1. ordered Pt2Ge0.5Si0.5 (space group C2/m), V_Ge (q = 0), 24-atom cell, from the pure elements: SevenNet-0 (machine-learned potential) (remark: doubtful) energy of formation 2.22 eV
2. NbC (space group P63/mmc), (10-10) surface, 21.6 Å film: DFT-PBE surface energy γ 2.51 J m-2 [experimental value: NbC (Fm-3m): mean surface energy = 2.35 J/m²]
3. ordered Sc0.5In0.5N (space group R-3m): DFT-PBE formation energy -0.76 eV/atom
4. MoNbN2 (space group P-6m2), Mo_Nb (q = 0), 48-atom cell: DFT-r2SCAN density of states within about 0.4 eV of the Fermi energy 0.557 states/eV per atom